{"formula": "BP", "sg": "F-43m", "case": "Frank partial of interstitial type, Burgers vector 1/3⟨111⟩, line along ⟨110⟩, fault plane (111), core structure: 5/7 ring, with every atom fourfold, dipole array with cores 16 Å apart", "xc": "dielectric-dependent r2SCAN hybrid on r2SCAN geometries", "remark": "not checked against measurements; the cell has little or no gap, so it may not be converged; an electronic state is unsure", "total energy per unit length of dislocation line, E_core + Eel + ESF, B/P core average [eV/Å]": 2.324}
{"formula": "BN", "sg": "F-43m", "case": "undissociated screw dislocation, slip vector 1/2⟨110⟩, dislocation line ∥ ⟨110⟩, minimum-energy core of those found, 13 Å between the two cores of the dipole", "xc": "dielectric-dependent r2SCAN hybrid on r2SCAN geometries", "remark": "not checked against measurements", "E_core + Eel per unit length of dislocation [eV/Å]": 2.731}
{"formula": "BAs", "sg": "F-43m", "case": "90-degree Shockley partial, Burgers vector 1/6⟨112⟩, line along ⟨110⟩, glide plane (111), core structure: glide set, with the single-period reconstruction, dipole array with cores 16 Å apart", "xc": "dielectric-dependent r2SCAN hybrid on r2SCAN geometries", "remark": "not checked against measurements; the cell has little or no gap, so it may not be converged; an electronic state is unsure", "total energy per unit length of dislocation line, E_core + Eel + ESF, As/B core average [eV/Å]": 1.004}
{"formula": "ZnTe (zinc telluride)", "sg": "F-43m", "case": "perfect dislocation of 60° character, b = 1/2⟨110⟩, line direction ⟨110⟩, slip plane (111), lowest-energy core found, periodic dislocation dipole, core separation 20 Å", "xc": "HSE06 on r2SCAN geometries", "remark": "not checked against measurements; a split core, whose energy depends on the cell", "dislocation line energy (core + elastic), average of the Te and Zn cores [eV/Å]": 0.688}
{"formula": "Nb", "sg": "Im-3m", "case": "1/2⟨111⟩ 71° mixed dislocation, Burgers vector 1/2⟨111⟩, line along ⟨111⟩, glide plane (110), dipole array with cores 23 Å apart", "xc": "RPBE on PBEsol geometries", "remark": "not checked against measurements", "E_core + Eel per unit length of dislocation [eV/Å]": 0.592}
{"formula": "CdTe (cadmium telluride)", "sg": "F-43m", "case": "Frank partial at the edge of an interstitial-type faulted loop, partial with b = 1/3⟨111⟩ bounding a (111) stacking fault, ξ ∥ ⟨110⟩, lowest-energy core of those found, dipole supercell with cores 24 Å apart", "xc": "dielectric-dependent r2SCAN hybrid on r2SCAN geometries", "remark": "not checked against measurements", "total energy per unit length of dislocation line, E_core + Eel + ESF, Cd/Te core average [eV/Å]": 0.589}
{"formula": "ZnSe (zinc selenide)", "sg": "F-43m", "case": "perfect dislocation of 60° character, b = 1/2⟨110⟩, line direction ⟨110⟩, slip plane (111), lowest-energy core found, periodic dislocation dipole, core separation 19 Å", "xc": "dielectric-dependent r2SCAN hybrid on r2SCAN geometries", "remark": "not checked against measurements; the cell has little or no gap, so it may not be converged; a split core, whose energy depends on the cell", "dislocation line energy (core + elastic), average of the Se and Zn cores [eV/Å]": 0.820}
{"formula": "Fe", "sg": "Im-3m", "case": "90° (edge) 1/2⟨111⟩ dislocation, slip vector 1/2⟨111⟩ on (110), line sense along ⟨112⟩, dipole configuration with 22 Å between the two cores", "xc": "r2SCAN on RPBE geometries", "remark": "not checked against measurements", "E_core + Eel per unit length of dislocation [eV/Å]": 1.003}
{"formula": "ZnO", "sg": "P63mc", "case": "threading edge (a-type) dislocation, Burgers vector 1/3⟨11-20⟩, line along [0001], glide plane (1-100), core structure: 8 ring, dipole array with cores 18 Å apart", "xc": "dielectric-dependent r2SCAN hybrid on r2SCAN geometries", "remark": "not checked against measurements", "E_core + Eel per unit length of dislocation [eV/Å]": 1.229}
{"formula": "AlSb (aluminum antimonide)", "sg": "F-43m", "case": "negative Frank partial dislocation, partial with b = 1/3⟨111⟩ bounding a (111) stacking fault, ξ ∥ ⟨110⟩, lowest-energy core of those found, dipole supercell with cores 18 Å apart", "xc": "dielectric-dependent r2SCAN hybrid on r2SCAN geometries", "remark": "not checked against measurements; a split core, whose energy depends on the cell", "total energy per unit length of dislocation line, E_core + Eel + ESF, Al/Sb core average [eV/Å]": 0.786}
{"formula": "Pt", "sg": "Fm-3m", "case": "1/2⟨110⟩ edge dislocation, Burgers vector 1/2⟨110⟩, line along ⟨112⟩, glide plane (111), dipole array with cores 25 Å apart", "xc": "GGA-PBEsol", "remark": "not checked against measurements", "E_core + Eel per unit length of dislocation [eV/Å]": 0.837, "prelogarithmic energy factor [eV/Å]": 0.450, "ΔV/L of the dislocation [Å³/Å]": 3.9}
{"formula": "Ir", "sg": "Fm-3m", "case": "90° (edge) 1/2⟨110⟩ dislocation, slip vector 1/2⟨110⟩ on (111), line sense along ⟨112⟩, dipole configuration with 24 Å between the two cores", "xc": "RPBE on PBEsol geometries", "remark": "not checked against measurements", "E_core + Eel per unit length of dislocation [eV/Å]": 1.954}
{"formula": "Au", "sg": "Fm-3m", "case": "90° (edge) 1/2⟨110⟩ dislocation, slip vector 1/2⟨110⟩ on (111), line sense along ⟨112⟩, dipole configuration with 26 Å between the two cores", "xc": "RPBE on PBEsol geometries", "remark": "not checked against measurements", "E_core + Eel per unit length of dislocation [eV/Å]": 0.264}